Simulation summary

Within DFT (r2SCAN), Hf3RuZn2 (space group P4/mmm) is found to have a colour CIELAB (L*) of 80, a colour CIELAB (a*) of 0.00, a colour CIELAB (b*) of 5 and a colour CIELAB (C*) of 5.
Within DFT (r2SCAN), MgZrRh (space group Pnma) is found to have a colour CIELAB (L*) of 76, a colour CIELAB (a*) of -1, a colour CIELAB (b*) of 2 and a colour CIELAB (C*) of 3.
Rh6SiB2 (space group Immm) was studied in DFT (r2SCAN), where its colour CIELAB (L*) equals 80, its colour CIELAB (a*) equals 0.00, its colour CIELAB (b*) equals -1 and its colour CIELAB (C*) equals 1.
La2Pd2Al3 (space group C2/m) was studied in DFT (r2SCAN), where its colour CIELAB (L*) equals 80, its colour CIELAB (a*) equals 0.00, its colour CIELAB (b*) equals 4 and its colour CIELAB (C*) equals 4.
Sc2HfTe4 (space group C2/m) was studied in r2SCAN+rVV10, where its colour CIELAB (L*) equals 63, its colour CIELAB (a*) equals -1, its colour CIELAB (b*) equals -4 and its colour CIELAB (C*) equals 4.
Within DFT (r2SCAN), Sc3PtGa2Al3 (space group P-62m) is found to have a colour CIELAB (L*) of 79, a colour CIELAB (a*) of -3, a colour CIELAB (b*) of 6 and a colour CIELAB (C*) of 6.
V2WRh9 (space group P4/mmm) was studied in DFT (r2SCAN), where its colour CIELAB (L*) equals 89, its colour CIELAB (a*) equals -3, its colour CIELAB (b*) equals 0.00 and its colour CIELAB (C*) equals 3.
BaPdIn4 (space group Cmcm) was studied in DFT (r2SCAN), where its colour CIELAB (L*) equals 86, its colour CIELAB (a*) equals 0.00, its colour CIELAB (b*) equals 5 and its colour CIELAB (C*) equals 5.
Y3RhIn5 (space group P-62m) was studied in DFT (r2SCAN), where its colour CIELAB (L*) equals 76, its colour CIELAB (a*) equals 4, its colour CIELAB (b*) equals -1 and its colour CIELAB (C*) equals 4.
Within DFT (r2SCAN), Ni3Cu (space group P-6m2) is found to have a colour CIELAB (L*) of 87, a colour CIELAB (a*) of 1, a colour CIELAB (b*) of 3 and a colour CIELAB (C*) of 3.
TiFe2Pt (space group P4/mmm) was studied in DFT (r2SCAN), where its colour CIELAB (L*) equals 84, its colour CIELAB (a*) equals -3, its colour CIELAB (b*) equals 4 and its colour CIELAB (C*) equals 5.
ZrPt6Zn5 (space group Cmmm) was studied in DFT (r2SCAN), where its colour CIELAB (L*) equals 79, its colour CIELAB (a*) equals 0.00, its colour CIELAB (b*) equals 1 and its colour CIELAB (C*) equals 1.
Within DFT (r2SCAN), Ho4IrIn (space group F-43m) is found to have a colour CIELAB (L*) of 74, a colour CIELAB (a*) of 0.00, a colour CIELAB (b*) of -7 and a colour CIELAB (C*) of 7.
Within DFT (r2SCAN), Sc3Au2 (space group P4/mbm) is found to have a colour CIELAB (L*) of 78, a colour CIELAB (a*) of 2, a colour CIELAB (b*) of 17 and a colour CIELAB (C*) of 17.
V2AlC (space group R3m) was studied in DFT (r2SCAN), where its colour CIELAB (L*) equals 74, its colour CIELAB (a*) equals -5, its colour CIELAB (b*) equals 3 and its colour CIELAB (C*) equals 6.
BaCu2Sb3 (space group I4/mmm) was studied in r2SCAN+rVV10, where its colour CIELAB (L*) equals 77, its colour CIELAB (a*) equals -3, its colour CIELAB (b*) equals 7 and its colour CIELAB (C*) equals 8.